Computed values

compound	space group	case	method	remark	result
beta-Ga2O3	C2/m	vacancy of Ga, charge -2, spin 1/2, on the Ga site with 4 O at a mean 1.84 Å, about Cs symmetry, nucleus: Ga with 4 O at 1.83 to 1.87 Å, 4.29 Å from the atom with the most spin	HSE06	the state is in doubt; the isotropic part lacks core polarization	principal ⁶⁹Ga hyperfine value (smallest in size) -3.40 MHz; principal ⁶⁹Ga hyperfine value (middle in size) -4.48 MHz; principal ⁶⁹Ga hyperfine value (largest in size) -4.53 MHz
otherwise H-covered Si(001)-2×1, with one C atom in the nearest like top site that isn't bonded to the site	-	reaction Si2H6(g) → SiH3* + SiH3* (dissociative adsorption) at the two atoms of one dimer (bare Si and bare Si), 2.36 nm² cell	transition-state theory on r2SCAN+rVV10	this method missed its lab check on barriers	log10 of the rate constant of crossing the barrier in s⁻¹ (from the adsorbed state, 800 °C) 10.3; log10 of the rate constant of crossing the barrier in s⁻¹ (from the adsorbed state, 1000 °C) 10.6
bulk Si (Fd-3m) containing Bi_Si defects at a site fraction of 1.56% (7.7×10²⁰ cm⁻³)	-	neutral dopants in a periodic supercell, undoped r2SCAN lattice parameters, without SOC	TASK on r2SCAN geometries	not checked against measurements	Fermi level above the conduction band edge 0.226 eV
CuAu-I ordered InGaAs₂	P4̄m2, No. 115	Ti-for-Ga substitution, ordered alloy, lowest-energy configuration for each charge state	HSE06	not checked against measurements	lowest principal value of the elastic dipole (positive if it expands the crystal) (charge +1, Fermi level at the valence band top) -0.9 eV; middle principal value of the elastic dipole (positive if it expands the crystal) (charge +1, Fermi level at the valence band top) 2.9 eV; highest principal value of the elastic dipole (positive if it expands the crystal) (charge +1, Fermi level at the valence band top) 2.9 eV
gas-phase reaction Al(C2H5)2(EtCp) → Al(C2H5)2 + EtCp	-	-	ωB97M(2)//PBE0-D3(BJ)	not checked against measurements	reaction enthalpy at 298 K 341.2 kJ/mol
interstitial hydrogen in amorphous indium zinc oxide (In:Zn = 1:3)	-	153-atom cell, configuration 6	r2SCAN	a learned potential made the glass; the activation energy is too high, to judge by measurements	long-range migration barrier from the deepest site (charge +1) 1.56 eV
gas-phase reaction Si(CH3)3(N(CH3)2) + B(OH)(OSiH3)2 → Si(CH3)3(OB(OSiH3)2) + HN(CH3)2	-	second reactant: a molecular model of boron's hydroxyl; surface modeled: silica	ωB97X-D3(BJ)	-	activation entropy at 298 K and 1 bar (from separated reactants, singlet path) -197.2 J/(mol K); zero-point contribution to the activation enthalpy (from separated reactants, singlet path) 8.6 kJ/mol
gas-phase reaction OCHCHCO → CHCHO + CO	-	-	CCSD(T)//PBE0-D3(BJ)	not checked against measurements; a species has a lower, rearranged form	reaction enthalpy at 298 K 307.4 kJ/mol
Sb-doped polar orthorhombic Hf₀.₅Zr₀.₅O₂ (Pca2₁) with Sb on 6.25% of cation sites and charge-compensating vacancies on 1.56% of O sites	-	stress-free cell, one SQS of composition Hf₁₅Zr₁₅Sb₂O₆₃, uniform +P to -P reversal, polar ↔ spacer layers	r2SCAN+rVV10	another path to the same state is lower	volume per cation site (at the transition state) 36.34 Å³; computed band gap (at the transition state) 2.5 eV
nickel silicide NiSi₂	Fm3̄m, No. 225	free-standing [100] NW (diameter 0.61 nm), 12-atom Ni₄Si₈ repeat unit, axial transport at 300 K, atomic-sphere projection	r2SCAN	partly reconstructed from the ideal cut; magnetic here, unlike the bulk, perhaps spuriously; another spin state competes	share of the ballistic conductance (on the undercoordinated atoms) 86.0 %
a-InGaZnO₄ (low density, 5.53 g/cc)	-	O atom (bonded to 1 In and 2 Ga; 3.96 Å from the defect) at interstitial H (charge -1; as a hydroxyl; nearest metals Ga at 2.3 Å, Ga at 2.4 Å, Ga at 3.0 Å, Ga at 3.0 Å and Ga at 3.1 Å)	r2SCAN	not checked against measurements; a learned potential made the glass; metals trap two of the electrons, and in HSE06 such forms are almost never as stable as charge +1; includes a lasting rearrangement of the glass; without the cell's charged background, about 0.2 eV higher per unit of positive charge; with the core hole its sign may differ	initial-state O 1s binding-energy shift (relative to its element's mean in the defect-free film) 0.23 eV; initial-state O 1s binding-energy shift (relative to the same atom without the defect) 0.16 eV
Sn-doped m-ZrO₂ (P21/c), 25 cat% Sn	-	no applied stress, one SQS realization with cell contents Zr₂₄Sn₈O₆₄	HSE06 on r2SCAN+rVV10 geometries	not checked against measurements	highest filled level relative to the polar Pca21 phase's (aligned at the anions) 0.02 eV; lowest empty level relative to the polar Pca21 phase's (aligned at the anions) 0.01 eV
a-ZrO₂/a-Al₂O₃ stack	-	O atom (bonded to 3 Al at 1.76 to 1.83 Å; 2.4 Å from the defect's centre; 3.8 Å into the amorphous Al2O3 from the interface) at an O vacancy (charge +2; 3.1 Å into the amorphous Al2O3 from the interface) in a stack	PBEsol ΔSCF on HSE06 geometries	atoms' shifts narrowly missed their lab check; one small model of the interface; includes a wider rearrangement of the stack; atoms move off their sites; the defect has rebonded away from its first site; includes this model's interface dipole	core-level O 1s binding-energy shift (relative to the mean line inside the amorphous ZrO2 without the defect) 1.84 eV; initial-state part of the O 1s shift (relative to the mean line inside the amorphous ZrO2 without the defect) 0.46 eV; final-state (screening) part of the O 1s shift (relative to the mean line inside the amorphous ZrO2 without the defect) 1.38 eV
reaction Cu(iPr-amd)* → Cu* + iPr-amd* on Al-terminated θ-CuAl2(001) precovered with 3.8 CH3 per nm²	-	1.83 nm² cell, iPr-amd: N,N'-diisopropylacetamidinate	rev-vdW-DF2	this method missed its lab check on clean surfaces' barriers; the surface itself rearranges; the layer rearranges into a lower form than its reference; the search may have missed a lower arrangement of the layer	activation barrier from the adsorbed reactant 0.78 eV; energy of the transition state relative to the gas-phase reactant -3.74 eV; energy of the transition state less that on the clean surface, both relative to the gas -0.04 eV
an isolated pair of neutral Tc and Bi atoms	-	lowest electronic state found	scalar-relativistic r2SCAN	-	energy of the next electron configuration found above the lowest (1.2 Å apart) 0.29 eV; energy of the next electron configuration found above the lowest (1.3 Å apart) 0.18 eV; energy of the next electron configuration found above the lowest (1.4 Å apart) 0.49 eV; energy of the next electron configuration found above the lowest (1.5 Å apart) 0.01 eV; energy of the next electron configuration found above the lowest (1.6 Å apart) 0.13 eV; energy of the next electron configuration found above the lowest (1.8 Å apart) 0.03 eV
α-cristobalite SiO2(101) with 4.9 single silanols per nm²	-	band of the skeletal bend at CH bonded to two C and Hf (the lower in wavenumber of 2 such; 2 modes per cell) at the reacting site after the step O-H* + HfCp(NMe2)3 → O-Hf(C5H5)(NMe2)2* + HNMe2, 1.6 nm² cell	r2SCAN+rVV10	not checked against measurements; the product may have lower forms	infrared intensity (per cell, field normal to the surface) 0.5 km/mol
aqueous [Co(NH3)3(H2O)3]²⁺	-	octahedral, quartet	ωB97M-V/SMD//B3LYP-D4 with no outer waters	-	Wiberg bond order from Co to ammonia 0.21; lowest Wiberg bond order from Co to water 0.13; highest Wiberg bond order from Co to water 0.14
a-SiO₂/a-InGaZnO₄ stack	-	O vacancy with added H (charge +3; 1.8 Å into the amorphous InGaZnO4 from the interface; nearest its centre are H at 0.0 Å, O at 1.0 Å and O at 1.8 Å) in a stack	PBEsol on HSE06 geometries	atoms' shifts narrowly missed their lab check; one small model of the interface; includes a wider rearrangement of the stack; atoms move off their sites; the passivant doesn't stay bonded at the defect	initial-state O 1s binding-energy shift caused by the defect (one atom 1.0 Å from the defect's centre) 2.04 eV; initial-state O 1s binding-energy shift caused by the defect (one atom 1.8 Å from the defect's centre) 1.12 eV; initial-state In 3d binding-energy shift caused by the defect (one atom 2.6 Å from the defect's centre) 1.68 eV; initial-state In 3d binding-energy shift caused by the defect (one atom 2.7 Å from the defect's centre) 1.23 eV; initial-state Ga 2p binding-energy shift caused by the defect (one atom 2.7 Å from the defect's centre) 0.64 eV; initial-state O 1s binding-energy shift caused by the defect (one atom 2.7 Å from the defect's centre) 0.52 eV
BH₂OC(CH₃)(CHC(CH₃)(O))/Mo(321)	-	-	rev-vdW-DF2	-	zero-point energy change on adsorption -0.17 eV; net Bader charge on the adsorbate -1.74 e; work function change on adsorption (one adsorbate per 1.11 nm²) -0.32 eV; highest harmonic wavenumber of the adsorbate 3082 cm-1
gas-phase dissociative ionization e⁻ + CHCl=CHCl → CHClCH⁺ (rearranged) + Cl + 2 e⁻	-	parent molecule: (Z)-1,2-dichloroethylene	B2GP-PLYP-D3(BJ)//ωB97X-D3(BJ)	this method's mean absolute error is over its lab check's limit	thermochemical threshold energy at 0 K 11.90 eV
first transition state for Si-Ge bond cleavage by F⁻ in the SiGe cluster model SiH(GeH₃)(OH)-GeH₃ in water	-	3 further explicit waters, etchant at 1 mol/L, associative path; at this point: Si-F forms	B3LYP-D4/C-PCM	-	Si-Ge distance (bond to the leaving group) 2.439 Å; magnitude of the imaginary frequency 122 cm-1; Si-F distance (forming bond) 2.150 Å; angle between the forming bond and the bond to the leaving group 177 degrees
gas-phase dissociation Si(SiCl3)⁺ (rearranged) → Si + SiCl3⁺	-	-	ωB97M-V//ωB97X-D3(BJ)	not checked against measurements	dissociation energy at 0 K 3.32 eV
AlF3 adsorbed on Rh(211)	-	-	optB88-vdW//rev-vdW-DF2	the same calculation in rev-vdW-DF2 missed its lab check	adsorption energy (negative if bound) -1.75 eV; formation energy (against Al(s), HF(g) and H2(g)) -5.82 eV
the gas-phase reaction Al(CH3CH(CH3)O)(CH3)2 + cyclo[CH2SiH2CH2SiH2] → Al(CH2SiH2CH2SiH2CH3)(CH3CH(CH3)O)(CH3)	-	second reactant: a molecular model of a carbosilane ring of two Si; surface modeled: a low-k organosilicate	ωB97M-V//ωB97X-D3(BJ)	not checked against measurements; another of the model's groups binds in the highest saddle, which may lie too low	activation enthalpy at 298 K (from separated reactants, singlet path) 90.3 kJ/mol
amorphous oxide of In and Zn in the atomic ratio 2:1	-	In atom (bonded to 6 O at 2.14 to 2.47 Å), non-defective cell, melt-quench realization 2	LAK on r2SCAN geometries	such values missed their lab check, which had only other elements; a learned potential made the glass	quadrupole coupling C_Q of ¹¹⁵In 184 MHz
AlN etching by aqueous HF₂⁻ plus NH₄⁺ (cluster Al(OH)₂(H₂O)-NHAl(OH)₂(H₂O), Al-N bond broken)	-	1 M pre-complexed etchant, +3 explicit H2O, new metal-ligand bond forms first	r2SCAN-D4/SMD//B3LYP-D4	this method missed its lab check; includes the metal's uptake of water; the metal may hold too few waters; forms with a further bridge, which can be much lower, were left out	Gibbs energy of the reactant complex relative to the separated reactants (25 °C) -16.3 kJ/mol; Gibbs energy of the first transition state relative to the separated reactants (Al-F forms and H transfer, 25 °C) 1.1 kJ/mol; Gibbs energy of the first intermediate relative to the separated reactants (with the bond whole and a new group other than water on the metal, 25 °C) -48.2 kJ/mol; Gibbs energy of the second transition state relative to the separated reactants (Al-F forms, 25 °C) -17.0 kJ/mol; Gibbs energy of the second intermediate relative to the separated reactants (with the bond whole and a new group other than water on the metal, 25 °C) -70.1 kJ/mol; Gibbs energy of the third transition state relative to the separated reactants (Al-N breaks, 25 °C) -29.9 kJ/mol
restructured model of amorphous Si₃N₄ containing NH₂ and NH	-	one impact of a neutral 15 eV Ar atom, incident along the normal, aimed at a point 0.1 Å from the middle of the widest gap between the top atoms, on a line that passes 1.87 Å from H 2.1 Å below the top and 0.54 Å from N 3.1 Å below the top, slab at 0 K, at the moment of the greatest force on the projectile	r2SCAN	not checked against measurements; one trajectory, not a mean; a learned potential made the glass	potential energy (relative to the slab at rest and the projectile far away) 6.13 eV
CH₃(ads) layer on hex-MoSi₂(101̄1) (Si-term.)	-	simulation cell of 1.07 nm² in the surface plane	RPBE//rev-vdW-DF2	not checked against measurements; the surface itself rearranges; at best metastable in rev-vdW-DF2	mean adsorption energy per adsorbate (negative if bound) (12.2 per nm²) -1.13 eV
polar o-HfO₂ co-doped on the cation sublattice with Al (6.25%) and Nb (6.25%)	-	zero stress, single Hf₂₈Al₂Nb₂O₆₄ SQS, homogeneous polarization switching via the tetragonal phase	PBEsol	not checked against measurements; the tetragonal structure is distorted	switching barrier 50.9 meV per formula unit; energy of the reversed state relative to the start, with the dopants left in place 3.5 meV per formula unit; spontaneous polarization (half the charge switched along c) 50.1 μC/cm²
NiAl (110) surface, bare before adsorption, with 17.3 × 10¹⁴ H atoms/cm² adsorbed	-	lateral cell area of 0.92 nm²	r2SCAN+rVV10	from a provisional projection	mean ICOHP of the intact back bonds to Ni before the modification (surface Al bonded to 2 H of the added atoms) -1.42 eV; mean ICOHP of the intact back bonds to Ni after the modification (surface Al bonded to 2 H of the added atoms) -1.29 eV
amorphous HfO2 with 6.7 OH per nm²	-	reaction O-[C4H12NSi]* + HfCp(NMe2)3 → O-Hf(C5H5)(NMe2)2* + [C4H12NSi]NMe2 (HfCp(NMe2)3 = (cyclopentadienyl)tris(dimethylamido)hafnium) at a full inhibitor layer of bis(dimethylamino)dimethylsilane (bound by SiMe2(NMe2)2 + H* → SiC4H12N* + C2H7N; 1.7 per nm²), less one molecule per cell,, 1.19 nm² cell, gas at 10 Pa	transition-state theory on r2SCAN+rVV10	not checked against measurements; from a constrained structure, not a true saddle; one patch of a glass that a learned potential made; with estimated vibrations	log10 of the net rate per site in s⁻¹, ignoring competing reactions (150 °C) -15.2; log10 of the net rate per site in s⁻¹, ignoring competing reactions (250 °C) -13.0; log10 of the net rate per site in s⁻¹, ignoring competing reactions (350 °C) -12.1
originally adsorbate-free Ge(100) with buckled dimer rows in p(2×2) order, with 7.8 H nm⁻² added by adsorption	-	reaction 1/2 H2(g) → H(surface), lateral cell area of 1.28 nm²	(RPA+rSE)@PBEsol//r2SCAN+rVV10	r2SCAN+rVV10 missed its lab check on metals; a rebuilt layer, which a real surface needn't reach	mean reaction energy (from zero up to this coverage) -0.48 eV